Simulation summary

| Crystal | Space group | System | Functional | Remark | Result |
|---|---|---|---|---|---|
| Sr3Hf2ZrO9 | P4/mmm | +3% biaxial strain in the (001) plane | r2SCAN | doubtful | orientationally averaged effective hole mass (harmonic average) 1.328 m_0 |
| SiO2 | C2/c | - | PBE | doubtful | orientationally averaged effective hole mass (harmonic average) 2.586 m_0 |
| Ga2SiO5 | Pnnm, no. 58 | - | r2SCAN+D3(BJ) | doubtful | orientationally averaged effective hole mass (harmonic average) 4.457 m_0 |
| Sr2HfSnO6 | P4/mmm | - | PBE | doubtful | orientationally averaged effective hole mass (harmonic average) 1.284 m_0 |
| In2AlPSb2 | I-4m2, no. 119 | - | LDA | doubtful: the gap is so narrow that the bands may be inverted | orientationally averaged effective hole mass (harmonic average) 0.066 m_0 |
| ZrTiO4 | P-4m2 | - | PBE | doubtful | orientationally averaged effective hole mass (harmonic average) 1.629 m_0 |
| CsH2SbO4 | P21, no. 4 | (001) in-plane biaxial strain of -2.25%, no out-of-plane cell relaxation | PBE | doubtful | orientationally averaged effective hole mass (harmonic average) 8.546 m_0 |
| Hf3ZrO8 | P-4m2, no. 115 | +3% isotropic strain within the (110) plane | PBEsol | - | orientationally averaged effective hole mass (harmonic average) 1.253 m_0 |
| GaNbC2 | P63mc, no. 186 | (11-20) in-plane biaxial strain of +3%, no out-of-plane cell relaxation | PBEsol | - | orientationally averaged effective hole mass (harmonic average) 0.772 m_0; average in-plane stress (tensile positive) 9.504 GPa |
| GeSe2 | Fdd2, no. 43 | +0.75% isotropic strain within the (001) plane | r2SCAN | doubtful | orientationally averaged effective hole mass (harmonic average) 2.970 m_0 |
| Na2CO3 | C2/m, no. 12 | - | PBEsol | doubtful | orientationally averaged effective hole mass (harmonic average) 2.984 m_0 |
| AgHgAsS3 | Cc | - | r2SCAN | - | orientationally averaged effective hole mass (harmonic average) 1.002 m_0 |
| Cs4PtPd | R-3m, no. 166 | - | r2SCAN | doubtful | orientationally averaged effective hole mass (harmonic average) 3.162 m_0 |
| TaVSe5 | Pm, no. 6 | +2% isotropic strain within the (001) plane | LDA | doubtful: the gap is so narrow that the bands may be inverted | orientationally averaged effective hole mass (harmonic average) 1.468 m_0 |
| PbBi2TiO6 | R3, no. 146 | (0001) in-plane biaxial strain of +2%, no out-of-plane cell relaxation | PBEsol | doubtful | orientationally averaged effective hole mass (harmonic average) 1.000 m_0 |
| SiGe | P21/m, no. 11 | -1.2% isotropic strain within the (001) plane | PBE | - | orientationally averaged effective hole mass (harmonic average) 0.145 m_0; ΔE vs. the undeformed cell 3.558 meV atom⁻¹; average in-plane stress (tensile positive) -2.163 GPa |
| Ba3HfTi2O9 | Cm | - | PBE | - | orientationally averaged effective hole mass (harmonic average) 1.175 m_0 |
| Na2HgI4 | I-4, no. 82 | -1% isotropic strain within the (001) plane | PBE | - | orientationally averaged effective hole mass (harmonic average) 1.018 m_0 |
| KAsSiO | R3m, no. 160 | - | r2SCAN | - | orientationally averaged effective hole mass (harmonic average) 1.081 m_0 |
| Ge2SiN4 | Cc, no. 9 | -1.5% isotropic strain within the (010) plane | optB86b-vdW | doubtful | orientationally averaged effective hole mass (harmonic average) 1.259 m_0 |
| In2GaAlS6 | Cm, no. 8 | - | PBE+D3 | - | orientationally averaged effective hole mass (harmonic average) 1.050 m_0 |
| InAlAsP | Pmm2, no. 25 | - | PBEsol | - | orientationally averaged effective hole mass (harmonic average) 0.179 m_0 |
| antifluorite Li2S | Fm-3m | - | r2SCAN+D3(BJ) | - | orientationally averaged effective hole mass (harmonic average) 0.737 m_0; Voigt–Reuss–Hill shear modulus 36.18 GPa; isotropic Young's modulus in the Voigt–Reuss–Hill (VRH) scheme 85.05 GPa; elastic stiffness constant C11 89.31 GPa; elastic stiffness constant C12 20.84 GPa |
| GeC3O8 | C2, no. 5 | uniaxial ε_[100] = +3%, ε⊥ = 0 | LDA | - | orientationally averaged effective hole mass (harmonic average) 1.984 m_0 |
| ScGaN2 | P3m1, no. 156 | - | PBEsol+SOC | - | orientationally averaged effective hole mass (harmonic average) 2.646 m_0 |
| Pb2ZrTiO6 | P4/mmm | at 12 GPa | mBJ | - | orientationally averaged effective hole mass (harmonic average) 0.512 m_0 |
| La2YAl3O9 | Cmmm | +1.6% biaxial strain in the (001) plane | optB88-vdW | - | orientationally averaged effective hole mass (harmonic average) 0.873 m_0 |
| CdZn5O6 | P3m1, no. 156 | +0.5% isotropic strain within the (0001) plane | PBE | doubtful: the gap is so narrow that the bands may be inverted | orientationally averaged effective hole mass (harmonic average) 0.317 m_0 |
| NaLiS2 | P3m1, no. 156 | - | PBEsol | - | orientationally averaged effective hole mass (harmonic average) 1.417 m_0 |
| YAlGa2N4 | I-4 | -0.8% uniaxial strain along [001] | optB88-vdW | - | orientationally averaged effective hole mass (harmonic average) 1.730 m_0 |
| GeSi3O8 | C2/m, no. 12 | +2% isotropic strain within the (100) plane | PBEsol | - | orientationally averaged effective hole mass (harmonic average) 1.271 m_0; ΔE vs. the undeformed cell 10.50 meV atom⁻¹; average in-plane stress (tensile positive) 10.47 GPa |
| RuFe3C4 | R3, no. 146 | -0.75% isotropic strain within the (11-20) plane | GLLB-SC | doubtful: the k-points may have missed a band edge, or a crossing of bands | orientationally averaged effective hole mass (harmonic average) 1.887 m_0 |